Simulation summary

With DFT (PBEsol), we obtain for ScTaO4 [I41/amd] a heat of formation of -3.06 eV atom⁻¹.
With r2SCAN-L, we obtain for As2 Ge1 Mg1 [No. 122] a heat of formation of -0.34 eV atom⁻¹.
Calculations on WRh2Al [I4/mmm] with DFT-LDA (remark: doubtful: it includes the strain energy of another functional's geometry) yield a heat of formation of -0.41 eV atom⁻¹.
Calculations on Au2CS3 [P21/m] with vdW-DF2 (remark: doubtful: it relaxed to a cell whose proportions differ from the given one's by over 8%) yield a heat of formation of -0.01 eV atom⁻¹.